| crystal | system | method | remark | result |
|---|---|---|---|---|
| the aqueous cleavage of the Si-N bond of Si(NH2)(OH)2-NH2 (a cluster model of silicon nitride) by acid hydrolysis with H3O⁺ | 3 further explicit waters, etchant at 1 mol/L, associative path | r²SCAN-D4/SMD//B3LYP-D4 | this method missed its lab check; ωB97M-V's Si-N barriers are far below those from measured etch rates | largest free energy barrier at 25 °C measured from the reactants or any preceding minimum 31.7 kJ mol⁻¹; log10 of the Eyring rate constant per bond (s⁻¹) at 25 °C and 1 M etchant 7.2 |
| Ga–O bond cleavage in Ga(OH)2(H2O)-OGa(OH)2(H2O) (a cluster model of Ga2O3) by HF in aqueous solution | plus 3 explicit H2O, etchant conc. 1 M, route beginning with attachment of the incoming group to the metal | ωB97M-V/C-PCM//B3LYP-D4 | this method missed its lab check; the metal has fewer neighbors than in many solids, so may react far more easily than its film; the metal may hold too few waters; ωB97M-V's barriers on metals are below measured ones; forms with a further bridge, which can be much lower, were left out | largest free energy barrier at 25 °C measured from the reactants or any preceding minimum 29.7 kJ mol⁻¹; log10 of the Eyring rate constant per bond (s⁻¹) at 25 °C and 1 M etchant 7.6 |
| Si–O scission in Si(OH)3-OH by HF2⁻(aq) | no further explicit waters, etchant at 1 mol/L, associative path | ωB97M-V/C-PCM//B3LYP-D4 | this method missed its lab check; with so few waters the separated reactants lie too high, so the etchant seems too reactive | largest free energy barrier at 25 °C measured from the reactants or any preceding minimum 38.9 kJ mol⁻¹; log10 of the Eyring rate constant per bond (s⁻¹) at 25 °C and 1 M etchant 6.0 |
| HF2⁻ attack on cluster-modeled low-k organosilicate (SiF3-CH3) in water with Si-C bond rupture | 1 further explicit water, etchant at 1 mol/L, associative path | DLPNO-CCSD(T)/CBS//B3LYP-D4 plus ωB97M-V/SMD solvation | this method missed its lab check; B3LYP-D4 and ωB97M-V disagree, so the saddle may be misplaced; with so few waters the separated reactants lie too high, so the etchant seems too reactive | largest free energy barrier at 25 °C measured from the reactants or any preceding minimum 133.3 kJ mol⁻¹; log10 of the Eyring rate constant per bond (s⁻¹) at 25 °C and 1 M etchant -10.6 |
| NH4⁺-assisted cleavage by F⁻ of the Si–O bond in a Si(OSiH3)3-OH cluster representing SiO2 in water | with 3 extra waters treated explicitly, 1 mol L⁻¹ preassembled etchant, via an associative path other than the lowest path identified | ωB97M-V/SMD//B3LYP-D4 | this method missed its lab check | largest free energy barrier at 25 °C measured from the reactants or any preceding minimum 69.4 kJ mol⁻¹ |
| the aqueous oxidation of the Si-C bond of Si(OH)3-CH2SiH3 (a cluster model of SiC or SiCO) by H2SO5 | 3 further explicit waters, etchant at 1 mol/L, its parts already together, multistep oxidation | PBE0-D3(BJ)/SMD//B3LYP-D4 | this method missed its lab check | largest free energy barrier at 25 °C measured from the reactants or any preceding minimum 126.4 kJ mol⁻¹; lg(k/s⁻¹) per bond from Eyring theory at 25 °C and c(preassociated etchant) = 1 mol/L -9.3 |
| acid-promoted hydrolysis of the Si–C linkage in Si(CH2SiH3)F2–CH2SiH3 (model compound for SiC or SiCO) with aqueous H3O⁺ | 3 more waters included explicitly, 1 mol dm⁻³ etchant, proceeds directly with no adduct | PBE0-D3(BJ)/SMD//B3LYP-D4 | this method missed its lab check; probably too high, as the hydronium must stay beside the bond | largest free energy barrier at 25 °C measured from the reactants or any preceding minimum 198.7 kJ mol⁻¹; log10 of the Eyring rate constant per bond (s⁻¹) at 25 °C and 1 M etchant -22.0 |
| Ge–H bond cleavage in the germanium cluster model Ge(GeH3)3-H by OH⁻ in aqueous solution | microsolvated by 3 extra waters, 1 mol/L etchant, direct reaction without forming an adduct, not the most favorable path found | ωB97M-V/C-PCM//B3LYP-D4 | this method missed its lab check; ωB97M-V's barriers for Ge and SiGe are far above those from measured etch rates | largest free energy barrier at 25 °C measured from the reactants or any preceding minimum 135.2 kJ mol⁻¹ |
| aqueous-phase reaction of HF with the cyclic silicon nitride cluster Si(OH)2NH(SiH2NH) that breaks the Si–N bond of Si(OH)2-NH | 3 more waters included explicitly, 1 mol dm⁻³ etchant, proceeds directly with no adduct | ωB97M-V/SMD//B3LYP-D4 | this method missed its lab check; ωB97M-V's Si-N barriers are far below those from measured etch rates | Δ‡G at 25 °C (greatest increase from the reactants or any preceding local minimum, counting those off the path) 52.4 kJ mol⁻¹; log10 of the Eyring rate constant per bond (s⁻¹) at 25 °C and 1 M etchant 3.6; decimal logarithm of the second-order Eyring rate coefficient per bond in dm³ mol⁻¹ s⁻¹ at 25 °C and infinite dilution 9.2 |
| F⁻-assisted hydrolysis of the Si–Ge bond in Si(GeH3)(OH)2-GeH3 (SiGe cluster model) in aqueous solution | 3 more waters included explicitly, 1 mol dm⁻³ etchant, proceeds directly with no adduct | ωB97M-V/SMD//B3LYP-D4 | this method missed its lab check; ωB97M-V's barriers for Ge and SiGe are far above those from measured etch rates | largest free energy barrier at 25 °C measured from the reactants or any preceding minimum 58.3 kJ mol⁻¹; log10 of the Eyring rate constant per bond (s⁻¹) at 25 °C and 1 M etchant 2.6; decimal logarithm of the second-order Eyring rate coefficient per bond in dm³ mol⁻¹ s⁻¹ at 25 °C and infinite dilution 2.6 |
| aqueous cleavage of the Si-F bond of SiF3-F by HO2⁻ (keeping its O-O bond) | 3 additional explicit water molecules, 1 M etchant, associative pathway, not the lowest path found | LC-ωPBE-D3(BJ)/SMD//B3LYP-D4 | this method missed its lab check; rough, as a constrained structure stands in for a saddle | largest free energy barrier at 25 °C measured from the reactants or any preceding minimum 67.9 kJ mol⁻¹ |
| F⁻ attack on a GeH(SiH3)2-SiH3 cluster representing SiGe with Ge–Si bond rupture in aqueous medium | 3 more waters included explicitly, 1 mol dm⁻³ etchant, proceeds directly with no adduct | ωB97M-V/C-PCM//B3LYP-D4 | this method missed its lab check; ωB97M-V's barriers for Ge and SiGe are far above those from measured etch rates | largest free energy barrier at 25 °C measured from the reactants or any preceding minimum 175.6 kJ mol⁻¹; log10 of the Eyring rate constant per bond (s⁻¹) at 25 °C and 1 M etchant -18.0 |
| Ge–Te bond oxidation in GeH2(OH)-TeGeH3 (GeTe cluster model) by aqueous Br2 | alternative path (not the lowest found) via multi-step oxidation, 3 extra explicit waters, 1 M etchant | r²SCAN-D4/SMD//B3LYP-D4 | this method missed its lab check; rough, as a constrained structure stands in for a saddle | largest free energy barrier at 25 °C measured from the reactants or any preceding minimum 29.6 kJ mol⁻¹ |
| the aqueous cleavage of the Hf-O bond of Hf(OH)3-OHf(OH)3 (a cluster model of HfO2) by F⁻ | no further explicit waters, etchant at 1 mol/L, a path on which the metal first binds the new group | ωB97M-V/SMD//B3LYP-D4 | this method missed its lab check; the metal has fewer neighbors than in many solids, so may react far more easily than its film; the metal may hold too few waters; with so few waters the separated reactants lie too high, so the etchant seems too reactive; ωB97M-V's barriers on metals are below measured ones; forms with a further bridge, which can be much lower, were left out | largest free energy barrier at 25 °C measured from the reactants or any preceding minimum 113.6 kJ mol⁻¹; log10 of the Eyring rate constant per bond (s⁻¹) at 25 °C and 1 M etchant -7.1 |
| aqueous cleavage of the B-N bond of B(NH2)(OH)-NHB(NH2)2 (a cluster model of boron nitride) by F⁻ | 3 additional explicit H₂O, etchant at 1 mol L⁻¹, associative reaction path | DLPNO-CCSD(T)/CBS//B3LYP-D4 plus ωB97M-V/SMD solvation | this method missed its lab check | largest free energy barrier at 25 °C measured from the reactants or any preceding minimum 100.6 kJ mol⁻¹; log10 of the Eyring rate constant per bond (s⁻¹) at 25 °C and 1 M etchant -4.8 |
| aqueous oxidation of the Ge-Ge bond of Ge(SiH3)2(OH)-GeH3 (a cluster model of SiGe) by HO2⁻ | one-step oxidation pathway at c_etchant = 1 M, model with 3 additional explicit H₂O | r²SCAN-D4/SMD//B3LYP-D4 | this method missed its lab check; ωB97M-V's barriers for Ge and SiGe are far above those from measured etch rates | largest free energy barrier at 25 °C measured from the reactants or any preceding minimum 36.2 kJ mol⁻¹; log10 of the Eyring rate constant per bond (s⁻¹) at 25 °C and 1 M etchant 6.5 |
| rupture of the Si–O linkage of SiF3-OSi(OH)3 (a molecular model of SiO2) in water on attack by HO2⁻ (whose O–O linkage stays intact) | 3 additional explicit H₂O, etchant at 1 mol L⁻¹, associative reaction path | ωB97M-V/SMD//B3LYP-D4 | this method missed its lab check | Δ‡G at 25 °C (greatest increase from the reactants or any preceding local minimum, counting those off the path) 58.3 kJ mol⁻¹; log10 of the Eyring rate constant per bond (s⁻¹) at 25 °C and 1 M etchant 2.6 |
| Si-N bond breaking by H2O (H3PO4-assisted, aqueous, Si3N4 cluster model Si(NH2)3-NHSiF3) | 3 additional explicit water molecules, 1 M etchant, associative pathway, not the lowest path found | PBE0-D3(BJ)/SMD//B3LYP-D4 | this method missed its lab check; ωB97M-V's Si-N barriers are far below those from measured etch rates | largest free energy barrier at 25 °C measured from the reactants or any preceding minimum 109.0 kJ mol⁻¹ |
| Si-N bond-breaking reaction in wet etching of silicon nitride (modeled as a SiF3-NHSiH3 cluster) by aqueous HF2⁻ with NH4⁺ | 3 extra explicit H2O, [preassociated etchant] = 1 M, associative mechanism | LC-ωPBE-D3(BJ)/SMD//B3LYP-D4 | this method missed its lab check; rough, as its top isn't a saddle; ωB97M-V's Si-N barriers are far below those from measured etch rates | largest free energy barrier at 25 °C measured from the reactants or any preceding minimum 38.0 kJ mol⁻¹; lg(k/s⁻¹) per bond from Eyring theory at 25 °C and c(preassociated etchant) = 1 mol/L 6.1 |
| H2PO4⁻-induced splitting of Si(OSiH3)(OH)2-OSiH3 (SiO2 model cluster) at its Si–O bond under aqueous conditions | 3 additional explicit H₂O, etchant at 1 mol L⁻¹, associative reaction path | ωB97M-V/C-PCM//B3LYP-D4 | this method missed its lab check | largest free energy barrier at 25 °C measured from the reactants or any preceding minimum 50.4 kJ mol⁻¹; log10 of the Eyring rate constant per bond (s⁻¹) at 25 °C and 1 M etchant 4.0 |
| aqueous-phase OH⁻-induced scission of the silicon–nitrogen bond in SiH(NH2)2-NHSiH3 (a cluster representing hydrogen-rich nitride or polysilazane) | 3 additional explicit H₂O, etchant at 1 mol L⁻¹, associative reaction path | DLPNO-CCSD(T)/CBS//B3LYP-D4 plus ωB97M-V/SMD solvation | this method missed its lab check; ωB97M-V's Si-N barriers are far below those from measured etch rates | largest free energy barrier at 25 °C measured from the reactants or any preceding minimum 58.9 kJ mol⁻¹; log10 of the Eyring rate constant per bond (s⁻¹) at 25 °C and 1 M etchant 2.5 |
| aqueous-phase reaction of H2O with SiH2(OH)-SiH(SiH3)2 (Si cluster model) that breaks the Si-Si bond | neat H₂O, direct path not via an adduct, 3 added explicit H₂O | ωB97M-V/SMD//B3LYP-D4 | this method missed its lab check | largest free energy barrier at 25 °C measured from the reactants or any preceding minimum 81.0 kJ mol⁻¹; lg(k/s⁻¹) per bond from Eyring theory in pure H2O at 25 °C -1.4 |
| aqueous Si(CH2SiH3)(OH)2-CH2SiH3 + HF2⁻ reaction (Si-C bond broken, SiC or SiCO cluster model) | 3 further explicit waters, etchant at 1 mol/L, an alternative to the lowest path found, dissociative path | ωB97M-V/C-PCM//B3LYP-D4 | this method missed its lab check; rough, as a constrained structure stands in for a saddle | largest free energy barrier at 25 °C measured from the reactants or any preceding minimum 176.5 kJ mol⁻¹ |
| the aqueous cleavage of the Si-H bond of Si(OH)2F-H by water | 3 further explicit waters, in pure water, associative path | DLPNO-CCSD(T)/CBS//B3LYP-D4 plus ωB97M-V/SMD solvation | this method missed its lab check | largest free energy barrier at 25 °C measured from the reactants or any preceding minimum 93.7 kJ mol⁻¹; lg(k/s⁻¹) per bond from Eyring theory in pure H2O at 25 °C -3.6 |